DFT results

Formula & Space group & Case & Method & Relative enthalpy ΔH vs. the P31c polymorph [meV per atom] \\
\hline
willemite-II trisilicon tetranitride & I$\bar{4}$3d, #220 & at 1.5 GPa & PBE & 90.69 \\